First-principles data

Crystal & Space group & Case & Theory & Remark & Theoretical E$_{gap}$ [eV] & measured \\
\hline
In$_4$Ga$_2$Se$_5$S & #156 & +1.2% uniaxial strain along [1-100] & BLYP+D3(BJ) & - & 0.5 & - \\
CsKInBi & R3m & - & HSE06 hybrid DFT & - & 0.6 & - \\
Mg2RuIn & P63/mmc & - & DFT (PBEsol) & - & 0.0 & - \\
tetragonal SrHfO3 & I4/mcm & +0.75% uniaxial strain along [110] & DFT (PBEsol) & - & 4.0 & unstrained SrHfO3 (cubic perovskite, Pm-3m): band gap 6.1 eV \\
FeGaO$_4$ & #109 & +0.8% biaxial strain in the (001) plane & HSE06 hybrid DFT & - & 0.5 & - \\
TiScBr$_6$ & #148 & on the lattice of TiGaBr6 & PBEsol+DMFT & - & 0.5 & - \\
YLuO$_3$ & #167 & - & WC & - & 3.0 & - \\
CsCaSbCl$_6$ & #149 & -0.5% biaxial strain in the (0001) plane & DD-r2SCANH & - & 6.0 & - \\
PtNi$_3$O$_6$ & #146 & - & HSE06 hybrid DFT & not the ground state; doubtful & 1.2 & - \\
BP & P63/mmc & +1.5% biaxial strain in the (0001) plane & r2SCAN+rVV10 & - & 0.9 & unstrained BP (adamantine, F-43m): band gap 2.0 eV (300 K) \\
ReFe & Pmma & on the lattice of MnFe & HSE06 hybrid DFT & - & 0.0 & - \\
C7H3IN4 & P21 & at 3 GPa & HSE06+D3(BJ) & - & 3.1 & - \\
Cd$_5$OTe$_4$ & #119 & -2.4% uniaxial strain along [001] & r2SCAN meta-GGA & - & 0.9 & - \\
VHfNbS6 & R3 & - & rev-vdW-DF2 & - & 0.0 & - \\
HfV$_2$C$_2$ & #44 & - & v2-sregTM & - & 0.0 & - \\
inverse Heusler Ti$_2$FeGa & - & +2.4% uniaxial strain along [111] & rVV10 & - & 0.0 & - \\
Ba$_2$SrRuSe$_6$ & #87 & - & r2SCAN meta-GGA & - & 0.0 & - \\
Ir$_7$Pt & #42 & -3% uniaxial strain along [001] & r2SCAN meta-GGA & - & 0.0 & - \\
diantimony trisulfide & #167 & at 0.5 GPa & HSE06 hybrid DFT & - & 1.7 & Sb2S3 (orthorhombic, Pnma) at ambient pressure: band gap 1.7 eV (300 K) \\
Ga$_7$AlSe$_5$S$_3$ & #156 & - & HSE06+D3 & - & 2.1 & - \\
C$_9$H$_5$N & #2 & +1.5% biaxial strain in the (001) plane, other dimensions held & LC-ωPBE & - & 9.1 & - \\
Pb$_7$SSe$_5$Te & #160 & - & HSE06 hybrid DFT & - & 0.8 & - \\
La4Ag3Li & Pmm2 & - & DFT (PBEsol) & doubtful: it relaxed to a cell whose proportions differ from the given one's by over 8% & 0.0 & - \\
WMoRuCo$_5$ & #38 & - & HSE06 hybrid DFT & - & 0.0 & - \\
CuGa$_3$As$_2$Se$_2$ & #115 & - & r2SCAN0 & - & 1.9 & - \\
ordered In$_{0.5}$Al$_{0.5}$Se & #123 & on the lattice of InSbSe2 & revTPSS & - & 0.0 & - \\
AuAlSnSe$_4$ & #82 & - & HSE06 hybrid DFT & - & 1.6 & - \\
HfSnO$_4$ & #115 & at 9 GPa & HSE06 hybrid DFT & - & 3.5 & - \\
BaPd$_2$ & #191 & - & r2SCAN meta-GGA & - & 0.0 & - \\
Cs$_2$SeS$_2$ & #36 & - & DFT-LDA & - & 1.0 & - \\
Ti$_3$Te$_4$ & #176 & on the lattice of Sb3Te4 & r2SCAN meta-GGA & - & 0.0 & - \\
CrRh$_6$Sn & #123 & - & HSE06 hybrid DFT & - & 0.0 & - \\